First-principles data

amorphous InGaO_x (In/Ga = 1/5), Ga atom (bonded to 4 O; 2.55 Å from the defect) at interstitial H (charge +1; as a hydroxyl; nearest metals Ga at 2.4 Å, Ga at 2.5 Å, Ga at 2.6 Å, In at 2.8 Å and Ga at 2.8 Å) / r2SCAN (remark: such values missed their lab check; a learned potential made the glass) / gallium-71 quadrupolar coupling C_Q: 16.8 MHz / η (EFG): 0.82
amorphous GaZnO_x (Ga/Zn = 2/1), Ga atom (bonded to 4 O; 3.66 Å from the defect) at an O vacancy (charge +2; the missing O was bonded to 3 Ga; nearest metals Ga at 2.7 Å, Ga at 2.7 Å, Ga at 3.3 Å, Zn at 3.3 Å and Ga at 3.3 Å) / LAK on r2SCAN geometries (remark: such values missed their lab check; a learned potential made the glass; the sign means little, as η is near 1) / gallium-71 quadrupolar coupling C_Q: -14.5 MHz
amorphous GaZnO_x (Ga/Zn = 5/1), Ga atom (bonded to 5 O; 3.62 Å from the defect) at an O vacancy holding one H (charge +1; as H on metal; the missing O was bonded to 3 Ga; nearest metals Ga at 1.6 Å, Ga at 1.9 Å, Ga at 3.0 Å, Ga at 3.2 Å and Ga at 3.6 Å) / HSE06 on r2SCAN geometries (remark: such values missed their lab check; a learned potential made the glass; includes a lasting rearrangement of the glass) / gallium-71 quadrupolar coupling C_Q: -14.1 MHz
amorphous indium gallium zinc oxide with an atomic ratio of In:Ga:Zn = 1:4:1, Ga atom (bonded to 4 O; to 5 O without the defect; 3.75 Å from the defect) at an O vacancy holding one H (charge -1; as H on metal; the missing O was bonded to 2 Ga and 1 Zn; nearest metals Ga at 1.3 Å, Ga at 1.7 Å, Zn at 2.1 Å, Ga at 3.0 Å and Ga at 3.5 Å) / r2SCAN (remark: such values missed their lab check; a learned potential made the glass; metals trap two of the electrons, and in HSE06 such forms are almost never as stable as charge +1) / gallium-71 quadrupolar coupling C_Q: 20.0 MHz / η (EFG): 0.85
amorphous InGaO_x (In/Ga = 1/2), Ga atom (bonded to 5 O at 1.88 to 2.17 Å), defect-free, quenched sample 5 / r2SCAN with semicore states (remark: such values missed their lab check; a learned potential made the glass) / gallium-71 quadrupolar coupling C_Q: 27.0 MHz
amorphous indium gallium zinc oxide with an atomic ratio of In:Ga:Zn = 1:1:4, Ga atom (bonded to 4 O; 3.80 Å from the defect) at an O vacancy holding one H (charge -1; as H on metal; the missing O was bonded to 1 In and 2 Zn; nearest metals Zn at 1.6 Å, Zn at 1.8 Å, In at 1.8 Å, In at 2.8 Å and Zn at 2.8 Å) / HSE06 on r2SCAN geometries (remark: such values missed their lab check; a learned potential made the glass; metals trap two of the electrons, and in HSE06 such forms are almost never as stable as charge +1) / gallium-71 quadrupolar coupling C_Q: 16.0 MHz
amorphous Ga2O3, Ga atom (bonded to 5 O; 3.50 Å from the defect) at an O vacancy with one H 3.0 Å away (charge -1; as H on metal; the missing O was bonded to 3 Ga; the metals nearest to the vacant site are Ga at 1.0 Å, Ga at 1.8 Å, Ga at 2.5 Å, Ga at 3.0 Å and Ga at 3.2 Å) / r2SCAN (remark: such values missed their lab check; a learned potential made the glass; metals trap two of the electrons; includes a lasting rearrangement of the glass) / gallium-71 quadrupolar coupling C_Q: -21.2 MHz / η (EFG): 0.88
amorphous indium gallium zinc oxide with an atomic ratio of In:Ga:Zn = 2:1:3, Ga atom (bonded to 4 O; 3.54 Å from the defect) at an O vacancy holding one H (charge -1; as H on metal; the missing O was bonded to 2 In and 2 Zn; nearest metals Zn at 1.8 Å, Zn at 1.9 Å, In at 2.4 Å, In at 3.1 Å and Zn at 3.5 Å) / r2SCAN (remark: such values missed their lab check; a learned potential made the glass; the structure isn't a minimum in HSE06; it may ionize in a larger cell; metals trap two of the electrons, and in HSE06 such forms are almost never as stable as charge +1) / gallium-71 quadrupolar coupling C_Q: 8.6 MHz / η (EFG): 0.73
amorphous GaZnO_x (Ga/Zn = 1/2), Ga atom (bonded to 4 O; 3.90 Å from the defect) at interstitial H (charge -1; as a hydroxyl; nearest metals Ga at 2.3 Å, Ga at 2.5 Å, Ga at 2.5 Å, Zn at 3.0 Å and Zn at 3.5 Å) / LAK on r2SCAN geometries (remark: such values missed their lab check; a learned potential made the glass; metals trap two of the electrons, and in HSE06 such forms are almost never as stable as charge +1) / gallium-71 quadrupolar coupling C_Q: 11.3 MHz
amorphous indium gallium zinc oxide with an atomic ratio of In:Ga:Zn = 1:2:1, Ga atom (bonded to 5 O; 3.74 Å from the defect) at an O vacancy with one H 2.3 Å away (charge -1; as H on metal; the missing O was bonded to 1 In, 2 Ga and 1 Zn; the metals nearest to the vacant site are Ga at 1.6 Å, In at 1.7 Å, Ga at 2.5 Å, Zn at 2.6 Å and In at 3.7 Å) / HSE06 on r2SCAN geometries (remark: such values missed their lab check; a learned potential made the glass; metals trap two of the electrons, and in HSE06 such forms are almost never as stable as charge +1) / gallium-71 quadrupolar coupling C_Q: 23.6 MHz
amorphous indium gallium zinc oxide with an atomic ratio of In:Ga:Zn = 2:3:1, Ga atom (bonded to 4 O; 2.54 Å from the defect) at interstitial H (charge +1; as a hydroxyl; nearest metals Ga at 2.5 Å, In at 2.6 Å, Ga at 2.7 Å, In at 2.9 Å and Ga at 2.9 Å) / r2SCAN (remark: such values missed their lab check; a learned potential made the glass) / gallium-71 quadrupolar coupling C_Q: 16.5 MHz / η (EFG): 0.59
amorphous indium gallium zinc oxide with an atomic ratio of In:Ga:Zn = 2:1:1, Ga atom (bonded to 4 O; 2.71 Å from the defect) at an O vacancy (charge +2; the missing O was bonded to 2 Ga and 1 Zn; nearest metals Ga at 1.8 Å, Zn at 1.9 Å, Ga at 2.7 Å, Ga at 2.7 Å and Ga at 3.4 Å) / r2SCAN (remark: such values missed their lab check; a learned potential made the glass) / gallium-71 quadrupolar coupling C_Q: 20.9 MHz / η (EFG): 0.44
a-InGaZnO4 (cooling rate 3 K/ps), Ga atom (bonded to 4 O; 3.54 Å from the defect) at an O vacancy holding one H (charge +1; as H on metal; the missing O was bonded to 1 In, 1 Ga and 1 Zn; nearest metals Ga at 1.9 Å, Zn at 1.9 Å, In at 2.2 Å, Ga at 3.5 Å and Ga at 3.5 Å) / r2SCAN (remark: such values missed their lab check; a learned potential made the glass) / gallium-71 quadrupolar coupling C_Q: 14.4 MHz / η (EFG): 0.26
amorphous indium gallium zinc oxide with an atomic ratio of In:Ga:Zn = 3:1:1, Ga atom (bonded to 4 O; to 5 O without the defect; 2.12 Å from the defect) at an O vacancy (charge +2; the missing O was bonded to 2 In and 1 Ga; nearest metals Ga at 2.1 Å, In at 2.2 Å, In at 2.3 Å, In at 3.1 Å and Zn at 3.4 Å) / HSE06 on r2SCAN geometries (remark: such values missed their lab check; a learned potential made the glass) / gallium-71 quadrupolar coupling C_Q: 9.5 MHz
amorphous GaZnO_x (Ga/Zn = 1/1), Ga atom (bonded to 4 O; 3.27 Å from the defect) at interstitial H (charge +1; as a hydroxyl; nearest metals Zn at 2.4 Å, Zn at 2.4 Å, Zn at 2.4 Å, Zn at 2.7 Å and Ga at 2.7 Å) / HSE06 on r2SCAN geometries (remark: such values missed their lab check; a learned potential made the glass) / gallium-71 quadrupolar coupling C_Q: 15.9 MHz
amorphous indium gallium zinc oxide with an atomic ratio of In:Ga:Zn = 3:1:2, Ga atom (bonded to 4 O; 3.68 Å from the defect) at an O vacancy (charge 0; the missing O was bonded to 1 In and 2 Zn; nearest metals Zn at 1.7 Å, Zn at 1.8 Å, In at 1.8 Å, In at 3.2 Å and Ga at 3.5 Å) / HSE06 on r2SCAN geometries (remark: such values missed their lab check; a learned potential made the glass) / gallium-71 quadrupolar coupling C_Q: 10.2 MHz
amorphous indium gallium zinc oxide with an atomic ratio of In:Ga:Zn = 1:3:6, Ga atom (bonded to 4 O; 3.08 Å from the defect) at interstitial H (charge -1; as a hydroxyl; nearest metals Zn at 2.4 Å, Zn at 2.4 Å, Ga at 2.6 Å, In at 2.7 Å and Ga at 3.0 Å) / LAK on r2SCAN geometries (remark: such values missed their lab check; a learned potential made the glass; metals trap two of the electrons, and in HSE06 such forms are almost never as stable as charge +1; includes a lasting rearrangement of the glass; the sign means little, as η is near 1) / gallium-71 quadrupolar coupling C_Q: 16.3 MHz
amorphous indium gallium zinc oxide with an atomic ratio of In:Ga:Zn = 5:1:3, Ga atom (bonded to 4 O; 2.94 Å from the defect) at interstitial H (charge -1; as H on metal; nearest metals In at 1.8 Å, In at 1.9 Å, Zn at 2.8 Å, Ga at 2.9 Å and Zn at 3.2 Å) / LAK on r2SCAN geometries (remark: such values missed their lab check; a learned potential made the glass; usually not the lowest form at this charge) / gallium-71 quadrupolar coupling C_Q: -10.6 MHz
amorphous GaZnO_x (Ga/Zn = 1/5), Ga atom (bonded to 4 O; 3.58 Å from the defect) at an O vacancy holding one H (charge -1; as H on metal; the missing O was bonded to 4 Zn; nearest metals Zn at 1.6 Å, Zn at 1.7 Å, Zn at 1.7 Å, Zn at 2.2 Å and Zn at 3.5 Å) / r2SCAN (remark: such values missed their lab check; a learned potential made the glass; metals trap two of the electrons, and in HSE06 such forms are almost never as stable as charge +1) / gallium-71 quadrupolar coupling C_Q: 11.1 MHz / η (EFG): 0.43
amorphous indium gallium zinc oxide with an atomic ratio of In:Ga:Zn = 2:1:2, Ga atom (bonded to 5 O; 3.19 Å from the defect) at interstitial H (charge -1; as a hydroxyl; nearest metals Ga at 2.3 Å, Ga at 2.5 Å, Ga at 2.6 Å, Zn at 2.6 Å and In at 2.6 Å) / LAK on r2SCAN geometries (remark: such values missed their lab check; a learned potential made the glass; metals trap two of the electrons, and in HSE06 such forms are almost never as stable as charge +1; includes a lasting rearrangement of the glass) / gallium-71 quadrupolar coupling C_Q: -16.4 MHz
amorphous indium gallium zinc oxide with an atomic ratio of In:Ga:Zn = 3:2:1, Ga atom (bonded to 5 O; 4.00 Å from the defect) at an O vacancy holding one H (charge -1; as H on metal; the missing O was bonded to 1 In and 2 Ga; nearest metals Ga at 1.8 Å, In at 2.4 Å, Ga at 2.8 Å, In at 3.4 Å and Ga at 3.5 Å) / HSE06 on r2SCAN geometries (remark: such values missed their lab check; a learned potential made the glass; it may ionize in a larger cell; metals trap two of the electrons, and in HSE06 such forms are almost never as stable as charge +1) / gallium-71 quadrupolar coupling C_Q: 13.6 MHz
amorphous In-Ga oxide (In:Ga = 1:1), Ga atom (bonded to 4 O; 3.20 Å from the defect) at an O vacancy holding one H (charge -1; as H on metal; the missing O was bonded to 2 In and 1 Ga; nearest metals Ga at 1.5 Å, In at 1.8 Å, In at 2.3 Å, Ga at 3.0 Å and Ga at 3.3 Å) / HSE06 on r2SCAN geometries (remark: such values missed their lab check; a learned potential made the glass; it may ionize in a larger cell; metals trap two of the electrons, and in HSE06 such forms are almost never as stable as charge +1) / gallium-71 quadrupolar coupling C_Q: 24.2 MHz
amorphous InGaO_x (In/Ga = 2/1), Ga atom (bonded to 5 O; 3.91 Å from the defect) at an O vacancy holding one H (charge +1; as H on metal; the missing O was bonded to 2 In and 2 Ga; nearest metals Ga at 2.0 Å, In at 2.0 Å, In at 2.2 Å, Ga at 2.5 Å and Ga at 3.7 Å) / HSE06 on r2SCAN geometries (remark: such values missed their lab check; a learned potential made the glass) / gallium-71 quadrupolar coupling C_Q: 14.3 MHz
amorphous indium gallium zinc oxide with an atomic ratio of In:Ga:Zn = 5:1:6, Ga atom (bonded to 5 O at 1.84 to 2.08 Å), defect-free, quenched sample 5 / r2SCAN with semicore states (remark: such values missed their lab check; a learned potential made the glass) / gallium-71 quadrupolar coupling C_Q: 13.1 MHz
amorphous In-Ga-Zn oxide (In:Ga:Zn = 4:1:1), Ga atom (bonded to 4 O; 3.99 Å from the defect) at an O vacancy holding one H (charge +1; as H on metal; the missing O was bonded to 4 In; nearest metals In at 2.1 Å, In at 2.3 Å, In at 2.5 Å, In at 2.6 Å and Ga at 3.3 Å) / LAK on r2SCAN geometries (remark: such values missed their lab check; a learned potential made the glass; the sign means little, as η is near 1) / gallium-71 quadrupolar coupling C_Q: -7.3 MHz
amorphous InGaO_x (In/Ga = 3/1), Ga atom (bonded to 4 O; 3.53 Å from the defect) at an O vacancy (charge 0; the missing O was bonded to 2 In and 1 Ga; nearest metals In at 1.6 Å, Ga at 1.6 Å, In at 2.3 Å, In at 3.2 Å and Ga at 3.5 Å) / LAK on r2SCAN geometries (remark: such values missed their lab check; a learned potential made the glass; the sign means little, as η is near 1) / gallium-71 quadrupolar coupling C_Q: 10.6 MHz